At the r2SCAN level, Sb6O13 (Cm) shows a magnetic moment per atom of 0.00 μB/atom. At the r2SCAN level, VMoF6 (Fm-3m) shows a magnetic moment per atom of 0.00 μB/atom. At the r2SCAN level, KCaLaWO6 (F-43m) shows a magnetic moment per atom of 0.00 μB/atom. According to r2SCAN, YIrAl (Pnma) has a magnetic moment per atom of 0.00 μB/atom.